Crystal, Symmetry, Case, Theory, Remark, Result
3C-SiC, F-43m, "Cu on Si's site, net spin 2 μB at charge -1 and 1 μB at charge -2", HSE06, the spin is unsure, ε(-1/-2) − E_v 1.93 eV; E_c − ε(-1/-2) 0.29 eV
Zn on Hf's site near the interface of amorphous HfO2 on amorphous InGaZnO4, -, "2.6 Å into the amorphous HfO2 from interface 2, at a site bonded to 6 O", HSE06, one site in one model; a metastable level; includes a wider rearrangement of the stack; involves a charge at which the stack's own anions bond to each other; not converged with the cell's size; this method missed its lab check; includes rebonding, "vertical charge transition level above the VBM of amorphous InGaZnO4 (charge +1 → 0) 3.49 eV; E_rel (q: +1 → 0, after the vertical transition) 1.68 eV; vertical charge transition level above the VBM of amorphous InGaZnO4 (charge 0 → +1) 0.28 eV; E_rel (q: 0 → +1, after the vertical transition) 1.53 eV; configuration-coordinate difference ΔQ between the +1 and 0 charge states 7.8 amu^½ Å"